Computed values

Within PBEsol, ScHfN (space group P3m1, no. 156) is found to have an E_form of -1.3 eV/atom.